Formula & Case & Method & Remark & Result \\
\hline
V_O carrying 2 extra H atoms near the SiO$_{2}$ interface with the polar faces of GaN & interface 2, GaN (000$\bar{1}$) (N face)/amorphous SiO$_{2}$, d = 1.4 Å into the SiO$_{2}$ & HISS & one site in one model; the passivant doesn't stay bonded at the defect; a nearby site is lower; a lower state of another sort isn't counted; includes a wider rearrangement of the stack; the same calculation in HSE06 missed its lab check & +4/+2 CTL relative to the GaN VBM 1.37 eV \\
nitrogen vacancy near the Si$_{3}$N$_{4}$/GaN(1$\bar{1}$00) interface & within a-Si$_{3}$N$_{4}$, 5.2 Å beyond interface 2, first shell of 3 Si & DFT-HSE06 & one site in one model; one charge is only metastable; this method missed its lab check & +1/0 CTL relative to the GaN VBM 3.91 eV; E$_{C}$ − E$_{t}$ (+1/0, GaN) -0.70 eV; thermodynamic charge-state transition energy (+1/0) measured from the valence band top of amorphous Si$_{3}$N$_{4}$ 2.99 eV; (+1/0) charge transition level below the CBM of amorphous Si$_{3}$N$_{4}$ 1.45 eV; +1/-1 CTL relative to the GaN VBM 3.88 eV; E$_{C}$ − E$_{t}$ (+1/-1, GaN) -0.67 eV \\
interstitial O atom near the interface of Al$_{2}$SiO$_{5}$ with GaN(0001) & 0.0 Å into the amorphous Al2SiO5 from interface 2, the N face, (000-1), of GaN against Al2SiO5, bonded to 1 Al + 3 Ga at charge +2, bonded to 1 Ga + 2 Si at charge -2 & TASK & one site in one model; a metastable level in HSE06; includes a wider rearrangement of the stack; the defect moves or rebonds away from this site; its depth differs with its charge; the same calculation in HSE06 missed its lab check & +2/+1 CTL relative to the GaN VBM 2.52 eV \\
interstitial O near the interface of Al2O3 on GaN(0001) & 2.2 Å into the GaN from interface 1, the Ga face, (0001), of GaN against Al2O3, bonded to 4 Ga at charge +2, bonded to 3 Ga at charge -2 & TASK & one site in one model; a metastable level in HSE06; the same calculation in HSE06 missed its lab check & 0/-1 CTL relative to the GaN VBM 2.72 eV \\